Computed values

Q: What does r2SCAN-D4//ωB97X-D3(BJ) give for the reaction MoOCl3(g) + SiH4(g) → MoO(SiH3)Cl2(g) + HCl(g) (remark: not checked against measurements)?
A: The enthalpy of reaction at 298 K is 70.6 kJ/mol.

Q: What does r2SCAN-D4//PBE0-D3(BJ) give for the gas-phase reaction Hf(CH3)2Cp2 → HfCp2 + C2H6 (remark: not checked against measurements; a ground state's spin is unsure)?
A: The reaction enthalpy at 298 K is 214.4 kJ/mol.

Task: estimate the ωB97M(2)//PBE0-D3(BJ) result for the gas-phase reaction Ga(OMe)3 + HF → GaF(OMe)2 + MeOH (remark: not checked against measurements).
Answer: reaction enthalpy at 298 K -26.2 kJ/mol

Q: What does ωB97M-V//ωB97X-D3(BJ) give for the abstraction reaction MoOCl3 + CH3 → MoOCl2 + CH3Cl in the gas phase (remark: this method missed its lab check on transition metals' reaction enthalpies)?
A: The enthalpy of reaction at 298 K is -42.3 kJ/mol, the Gibbs free energy change for the reaction at 100 °C and 1 bar is -42.7 kJ/mol, the Gibbs free energy change for the reaction at 200 °C and 1 bar is -42.7 kJ/mol, the Gibbs free energy change for the reaction at 300 °C and 1 bar is -42.4 kJ/mol and the Gibbs free energy change for the reaction at 400 °C and 1 bar is -41.9 kJ/mol.

Q: What does PBE0-D3(BJ)//ωB97X-D3(BJ) give for the addition reaction WOCl4 + HCl → W(OH)Cl5 in the gas phase (remark: not checked against measurements)?
A: The enthalpy of reaction at 298 K is 24.4 kJ/mol.

Q: What does PBE0-D3(BJ)//ωB97X-D3(BJ) give for the gas-phase reaction CH3C(O)OH + cyclo[NHSiH2NHSiH2] → CH3C(O)OSiH2NHSiH2NH2 (second reactant: a molecular model of a silazane ring of two Si; surface modeled: silicon nitride) (remark: not checked against measurements; a structure keeps a stray imaginary mode)?
A: The enthalpy of reaction at 298 K is -134.9 kJ/mol.

Q: What does PW6B95-D3(BJ)//ωB97X-D3(BJ) give for the gas-phase reaction CH3C(O)OH + Si(O)(OSiH3)2 → Si(OH)(OSiH3)2(OC(O)(CH3)) (second reactant: a molecular model of a silanone, which is an Si=O; surface modeled: silica) (remark: not checked against measurements)?
A: The enthalpy of reaction at 298 K is -296.6 kJ/mol.

Task: estimate the optB88-vdW//PBE0-D3(BJ) result for the gas-phase reaction CH3C(CH3)C(CH3)CH3 → CH3C(CH2)C(CH3)CH3 + H (remark: not checked against measurements).
Answer: reaction enthalpy at 298 K 344.7 kJ/mol